First-principles data

| Compound | Space group | System | Method | Result |
|---|---|---|---|---|
| Ga7AlAs8 | F-43m | Ru-on-Ga substitution, an ordered alloy, on the 4a site with 4 As neighbours at a mean 2.46 Å | r2SCAN | Bader charge of the Ru atom in charge state +1 0.13 e; Bader charge of the Ru atom in charge state 0 0.10 e; Bader charge of the Ru atom in charge state -1 0.01 e |
| orthorhombic antimony selenide | - | Ru interstitial | r²SCAN+rVV10 | Bader charge of the Ru atom in charge state +3 0.42 e; Bader charge of the Ru atom in charge state +2 0.31 e; Bader charge of the Ru atom in charge state -2 -0.06 e |